GeSiO4 (P3121), temperature: 300
functional: Boltzmann equation in r²SCAN
average lattice thermal conductivity at 300 K from the Boltzmann transport equation with r2SCAN: 6.27 W/m-K
minimum over directions of the r2SCAN lattice thermal conductivity (LTC) at 300 K: 4.78 W/m-K
r2SCAN anisotropy ratio (max/min) of the lattice thermal conductivity κL at 300 K: 1.93
r2SCAN average phonon linewidth-to-frequency ratio at 300 K: 1.5 %
proportion of κL due to wave-like phonon tunnelling at 300 K (Boltzmann equation, r2SCAN): 5.83 %

silver beryllium tin telluride Ag2BeSnTe4 (I-4, no. 82), temperature: 300
functional: Boltzmann equation in r²SCAN
average lattice thermal conductivity at 300 K from the Boltzmann transport equation with r2SCAN: 1.69 W/m-K
minimum principal component of κph(300 K) from the BTE at the r²SCAN level: 1.68 W/m-K
κph anisotropy ratio (max/min, 300 K, r2SCAN-BTE): 1.01
r2SCAN average phonon linewidth-to-frequency ratio at 300 K: 2.9 %
r2SCAN coherence fraction κC/(κP + κC) at 300 K: 4.33 %

lead titanium oxide PbTi2O6 (Pbcn, no. 60), temperature: 300
functional: Boltzmann equation in r²SCAN
average lattice thermal conductivity at 300 K from the Boltzmann transport equation with r2SCAN: 3.96 W/m-K
minimum over directions of the r2SCAN lattice thermal conductivity (LTC) at 300 K: 3.09 W/m-K
κph anisotropy ratio (max/min, 300 K, r2SCAN-BTE): 1.47
mean fractional phonon linewidth at T = 300 K from r²SCAN Boltzmann transport calculations: 2.74 %
proportion of κL due to wave-like phonon tunnelling at 300 K (Boltzmann equation, r2SCAN): 18.64 %

Ga3SiCN3 (Pm, no. 6), temperature: 300, grain: 1000
functional: Boltzmann equation in r²SCAN
average lattice thermal conductivity at 300 K from the Boltzmann transport equation with r2SCAN: 133.64 W/m-K
minimum principal component of κph(300 K) from the BTE at the r²SCAN level: 121.22 W/m-K
κph anisotropy ratio (max/min, 300 K, r2SCAN-BTE): 1.26
mean fractional phonon linewidth at T = 300 K from r²SCAN Boltzmann transport calculations: 0.29 %
proportion of κL due to wave-like phonon tunnelling at 300 K (Boltzmann equation, r2SCAN): 0.06 %
κl,avg at T = 300 K and grain size d = 1000 nm from r²SCAN Boltzmann transport calculations: 72.38 W/m-K

scandium indium sulfide Sc3InS6 (C2/c, no. 15), temperature: 300
functional: Boltzmann equation in r²SCAN
average lattice thermal conductivity at 300 K from the Boltzmann transport equation with r2SCAN: 2.23 W/m-K
minimum principal component of κph(300 K) from the BTE at the r²SCAN level: 1.97 W/m-K
κph anisotropy ratio (max/min, 300 K, r2SCAN-BTE): 1.25
mean fractional phonon linewidth at T = 300 K from r²SCAN Boltzmann transport calculations: 2.53 %
proportion of κL due to wave-like phonon tunnelling at 300 K (Boltzmann equation, r2SCAN): 15.37 %

lead zirconium oxide PbZrO4 (P2/c, no. 13), temperature: 300, grain: 20
functional: Boltzmann equation in r²SCAN
average lattice thermal conductivity at 300 K from the Boltzmann transport equation with r2SCAN: 8.97 W/m-K
minimum principal component of κph(300 K) from the BTE at the r²SCAN level: 6.97 W/m-K
κph anisotropy ratio (max/min, 300 K, r2SCAN-BTE): 1.48
mean fractional phonon linewidth at T = 300 K from r²SCAN Boltzmann transport calculations: 1.75 %
proportion of κL due to wave-like phonon tunnelling at 300 K (Boltzmann equation, r2SCAN): 4.08 %
isotropically averaged lattice contribution to the thermal conductivity for a crystallite size of 20 nm at 300 K (DFT, r2SCAN): 3.61 W/m-K

calcium hafnium oxide Ca2HfO4 (Pbca, no. 61), temperature: 300
functional: Boltzmann equation in r²SCAN
average lattice thermal conductivity at 300 K from the Boltzmann transport equation with r2SCAN: 5.17 W/m-K
minimum over directions of the r2SCAN lattice thermal conductivity (LTC) at 300 K: 4.60 W/m-K
κph anisotropy ratio (max/min, 300 K, r2SCAN-BTE): 1.27
mean fractional phonon linewidth at T = 300 K from r²SCAN Boltzmann transport calculations: 2.07 %
proportion of κL due to wave-like phonon tunnelling at 300 K (Boltzmann equation, r2SCAN): 10.95 %

magnesium zinc sulfide MgZn2S3 (Imm2, no. 44), temperature: 300
functional: Boltzmann equation in r²SCAN+rVV10
average lattice thermal conductivity at 300 K from the Boltzmann transport equation with r2SCAN: 17.92 W/m-K
lowest directional κL at 300 K (r2SCAN+vdW): 16.74 W/m-K
κph anisotropy ratio (max/min, 300 K, r2SCAN-BTE): 1.17
mean fractional phonon linewidth at T = 300 K from r²SCAN Boltzmann transport calculations: 1.38 %
proportion of κL due to wave-like phonon tunnelling at 300 K (Boltzmann equation, r2SCAN): 0.74 %

ordered Mg0.25Cd0.75S (I-42m, no. 121), temperature: 300
functional: Boltzmann equation in r²SCAN
average lattice thermal conductivity at 300 K from the Boltzmann transport equation with r2SCAN: 8.28 W/m-K
minimum over directions of the r2SCAN lattice thermal conductivity (LTC) at 300 K: 7.94 W/m-K
κph anisotropy ratio (max/min, 300 K, r2SCAN-BTE): 1.06
mean fractional phonon linewidth at T = 300 K from r²SCAN Boltzmann transport calculations: 1.35 %
proportion of κL due to wave-like phonon tunnelling at 300 K (Boltzmann equation, r2SCAN): 1.21 %

Y2CTe (R-3m), temperature: 300
functional: Boltzmann equation in r²SCAN
remark: without scattering by electrons; metallic, and in good metals electrons carry most of the heat; the lattice part leaves out scattering by electrons, so may be too high
average lattice thermal conductivity at 300 K from the Boltzmann transport equation with r2SCAN: 6.05 W/m-K
minimum principal component of κph(300 K) from the BTE at the r²SCAN level: 5.39 W/m-K
κph anisotropy ratio (max/min, 300 K, r2SCAN-BTE): 1.37

ordered Mg0.4Cd0.6Te0.2S0.8 (Cmc21, no. 36), temperature: 300
functional: Boltzmann equation in r²SCAN
average lattice thermal conductivity at 300 K from the Boltzmann transport equation with r2SCAN: 3.20 W/m-K
minimum principal component of κph(300 K) from the BTE at the r²SCAN level: 2.53 W/m-K
κph anisotropy ratio (max/min, 300 K, r2SCAN-BTE): 1.62
mean fractional phonon linewidth at T = 300 K from r²SCAN Boltzmann transport calculations: 1.56 %
proportion of κL due to wave-like phonon tunnelling at 300 K (Boltzmann equation, r2SCAN): 4.36 %

Zn5In2Te8 (C2), temperature: 300, grain: 20
functional: Boltzmann equation in r²SCAN
average lattice thermal conductivity at 300 K from the Boltzmann transport equation with r2SCAN: 4.43 W/m-K
minimum principal component of κph(300 K) from the BTE at the r²SCAN level: 3.39 W/m-K
κph anisotropy ratio (max/min, 300 K, r2SCAN-BTE): 1.52
mean fractional phonon linewidth at T = 300 K from r²SCAN Boltzmann transport calculations: 1.01 %
proportion of κL due to wave-like phonon tunnelling at 300 K (Boltzmann equation, r2SCAN): 2.34 %
isotropically averaged lattice contribution to the thermal conductivity for a crystallite size of 20 nm at 300 K (DFT, r2SCAN): 1.19 W/m-K